{"formula": "VMo3", "sg": "P4/mmm, no. 123", "xc": "WC", "atomic volume [Å^3/atom]": 14.8}
{"formula": "K2MgZnF6", "sg": "Fm-3m", "xc": "GGA-PBEsol", "K0 [GPa]": 77}
{"formula": "Zr2MoAu", "sg": "P4/mmm", "xc": "HSE06 hybrid DFT", "atomic volume [Å^3/atom]": 19.1}
{"formula": "ZrGe5N8", "sg": "R-3m, no. 166", "xc": "GGA-PBEsol", "remark": "without LO-TO splitting", "highest optical phonon frequency at Γ [1/cm]": 829}
{"formula": "Fe6Ni3SiGe2", "sg": "Imm2", "xc": "PET-OMat-S (machine-learned potential)", "K0 [GPa]": 168}
{"formula": "Pt6AuSb", "sg": "Fm-3m, no. 225", "xc": "HISS", "theoretical energy gap [eV]": 0.00}
{"formula": "Mg3HgTe4", "sg": "P-43m, no. 215", "xc": "r2SCAN meta-GGA", "remark": "without LO-TO splitting", "highest optical phonon frequency at Γ [1/cm]": 266}
{"formula": "Cs2KBr3", "sg": "P-3m1, no. 164", "xc": "GGA-PBEsol", "lowest zone-centre optic mode frequency (negative when imaginary) [1/cm]": 38.75, "average electronic part of the relative permittivity": 2.661, "zero-frequency electronic refractive index (directional average)": 1.631, "birefringence (ne − no)": 0.008}
{"formula": "Co9Ni2Ir", "sg": "P-62m, no. 189", "xc": "GGA-PBEsol", "ΔHf [eV/atom]": 0.01}
{"formula": "V6IrAl", "sg": "Pm-3, no. 200", "xc": "AM05", "electronic density of states near the Fermi level (within about 0.2 eV) [states/eV per atom]": 0.942}
{"formula": "CuBi3O6", "sg": "P2/m, no. 10", "xc": "GGA-PBEsol", "elastic-constant Debye temperature TD [K]": 271.9}
{"formula": "InAl4N2P3", "sg": "R3m, no. 160", "xc": "SevenNet-l3i5 (machine-learned potential)", "ΔHf [eV/atom]": -0.51}
{"formula": "Hg2ZnSTe2", "sg": "Cm, no. 8", "xc": "HISS+SOC", "theoretical energy gap [eV]": 0.66}
{"formula": "Cs4H4TeSSe2", "sg": "Cm, no. 8", "xc": "GGA-PBEsol", "average electronic part of the relative permittivity": 3.257, "zero-frequency electronic refractive index (directional average)": 1.805}
{"formula": "InGaB2As4", "sg": "Amm2, no. 38", "xc": "PET-MAD-S 1.6 (machine-learned potential)", "atomic volume [Å^3/atom]": 19.1}
{"formula": "alpha-Cr", "xc": "PBEsol+DMFT", "largest long-lived d-shell local moment in the paramagnetic state [μB]": 0.084, "max. instantaneous d moment [μB]": 1.930, "m*/m_band": 1.234}
{"formula": "Ta2NbAsP2", "sg": "Amm2, no. 38", "xc": "TM", "atomic volume [Å^3/atom]": 16.1}
{"formula": "Ti2NbIn", "sg": "Fm-3m, no. 225", "xc": "PET-OMat-S (machine-learned potential)", "VRH shear modulus G [GPa]": 35.04, "polycrystalline Young's modulus (Hill) [GPa]": 95.88, "stiffness matrix element C11 [GPa]": 152.9, "stiffness matrix element C12 [GPa]": 105.1, "stiffness matrix element C44 [GPa]": 45.33, "ν_VRH": 0.368}
{"formula": "NbPt", "sg": "P4/mmm", "xc": "AM05+SOC", "electronic density of states near the Fermi level (within about 0.2 eV) [states/eV per atom]": 0.606}
{"formula": "SrSnC", "sg": "P4/nmm", "xc": "r2SCAN meta-GGA", "out-of-plane (c-axis) ρλ product [10⁻¹⁶ Ω m²]": 43.14}
{"formula": "CdHgS2", "sg": "I-42d, no. 122", "xc": "HSE06 hybrid DFT", "theoretical energy gap [eV]": 1.24}
{"formula": "CsGaAsH", "sg": "P3m1, no. 156", "xc": "TASK", "theoretical energy gap [eV]": 1.92}
{"formula": "Ga7As6N", "sg": "I-4m2, no. 119", "xc": "r2SCAN meta-GGA", "remark": "without LO-TO splitting", "highest optical phonon frequency at Γ [1/cm]": 421}
{"formula": "MgTaRu2", "sg": "Fm-3m, no. 225", "xc": "BEEF-vdW", "ΔHf [eV/atom]": -0.35}